First-principles data

Task: estimate the r2SCAN+rVV10 result for the etch step (*N)2(*NH)Si(NH2) + H2O(g) → (*N)(*NH)Si(NH2)(OH) + *NH (H2O breaking the Si-N back bond (to *N)) on amorphous Si3N4 with 4.3 NH2 and 4.3 NH per nm² (at the Si that starts bonded to N at 1.71, N at 1.71, N at 1.81 and N at 1.85 Å, whose 1.85 Å bond breaks, 1.16 nm² cell) (remark: one patch of a glass that a learned potential made; one site of one small amorphous model; the surface is metastable, as it has a lower form).
Answer: partial atomic charge (Hirshfeld) of the reacting Si in the transition structure 0.52 e, partial atomic charge (Hirshfeld) of the reacting O in the transition structure -0.18 e and partial atomic charge (Hirshfeld) of the reacting H in the transition structure 0.14 e